Zr2CAs (space group P63/mmc), on the lattice of Ti2CAs
functional: rev-vdW-DF2
computed energy gap: 0.00 eV